| compound | space group | method | number of 5s electrons per indium atom in filled states | occupied In 5s band center relative to the Fermi level [eV] | number of 5p electrons per indium atom in filled states | occupied In 5p band center relative to the Fermi level [eV] | number of 4d electrons per rhodium atom in filled states | occupied Rh 4d band center relative to the Fermi level [eV] |
|---|---|---|---|---|---|---|---|---|
| orthorhombic In1 O6 Rh3 | Cmmm | r²SCAN | 0.7 | -5.17 | 0.7 | -4.78 | 7.2 | -2.30 |